Task: estimate the r2SCAN result for half-Heusler DyPtBi.
Answer: formation energy per atom -0.98 eV per atom

Q: What does WC give for GeSiO4 (space group Cmmm) (remark: doubtful: it includes the strain energy of another functional's geometry)?
A: The formation energy per atom is -2.13 eV per atom.

Experimentally, ZrTiO4 (Pbcn) has a formation enthalpy of -2024.1 kJ/mol, or -3.4964 eV/atom (298 K).
Task: estimate the PBEsol result for ZrTiO4 (space group P21).
Answer: formation energy per atom -3.32 eV per atom

Task: estimate the MACE-MPA-0+D3(BJ) (machine-learned potential) result for monoclinic W₂MoS₅Se (space group Cm).
Answer: formation energy per atom -0.90 eV per atom

Q: What does MACE-MPA-0 (machine-learned potential) give for trigonal Sr₃Zr₂RuO₉ (space group P-3m1)?
A: The formation energy per atom is -2.88 eV per atom.

Task: estimate the LDA result for monoclinic NiAl₅ (space group C2/m).
Answer: formation energy per atom -0.15 eV per atom

Task: estimate the r2SCAN result for tetragonal NaLaSn₂O₆ (space group I-42m).
Answer: formation energy per atom -2.37 eV per atom

Q: What does PET-OMat-S (machine-learned potential) give for monoclinic InGaAlN₃ (space group P2₁)?
A: The formation energy per atom is -0.64 eV per atom.